Task: estimate the PET-MAD-S 1.6 (machine-learned potential) result for ScPd5Sb (space group P4/mmm) (remark: without LO-TO splitting).
Answer: top optical phonon 219 cm-1

Q: What does GGA-PBEsol give for ScIrCoGe (space group F-43m, no. 216) (remark: without LO-TO splitting)?
A: The top optical phonon is 288 cm-1.

Task: estimate the GGA-PBEsol result for NpPt (space group Cmcm, no. 63) (remark: without LO-TO splitting).
Answer: top optical phonon 132 cm-1

Task: estimate the PET-MAD-S 1.6+D3(BJ) (machine-learned potential) result for C₄H₆Cl₁₀Sn₄ (space group P-1, no. 2) (remark: without LO-TO splitting).
Answer: top optical phonon 3115 cm-1